First-principles data

HSE06 (partly with r2SCAN force constants) + T-matrix and Boltzmann transport predicts that a substitutional antimony impurity at the boron site in zinc-blende BN (charge state q = 0) (remark: the same calculation in r2SCAN missed its lab check; rough, as it's largely extrapolated to long waves; from a small supercell, whose images affect the defect strongly) has a lattice thermal conductivity at 300 K (1e21 defects/cm³) of 60.6 W/(m K).
r2SCAN + T-matrix and Boltzmann transport predicts that As on Ga's site in beta-Ga2O3 in C2/m (octahedral Ga site, neutral, 1e20 defects/cm³, averaged over directions) (remark: this method missed its lab check) has a lattice thermal conductivity at 300 K (free paths limited by boundaries to 20 nm) of 5.54 W/(m K), a lattice thermal conductivity at 300 K (free paths limited by boundaries to 100 nm) of 8.89 W/(m K) and a lattice thermal conductivity at 300 K (free paths limited by boundaries to 1000 nm) of 13.5 W/(m K).